Simulation summary

Task: estimate the DFT-PBEsol result for Ga3Mn2 (P-3m1) (under biaxial strain of -3.6% in the (0001) plane).
Answer: net moment 0.62 μB/atom

Q: What does DFT-PBEsol give for BaMgIn3 (I-4m2) (at 2 GPa)?
A: The volume is 27.1 Å³/atom.

Task: estimate the vdW-DF result for copper selenophosphate (Cu3PSe4) (I-42m).
Answer: energy of formation -0.08 eV/atom

Q: What does rSCAN give for GaCdSbSe (R3m)?
A: The hole mass (harmonic mean over directions) is 0.093 m_e.